Q: What does r2SCAN give for Au4SrS3 (P2/m, no. 10)?
A: The volume is 24.2 Å³ per atom.

Q: What does r2SCAN give for YMgRh3Zn (R3m)?
A: The volume is 16.7 Å³ per atom.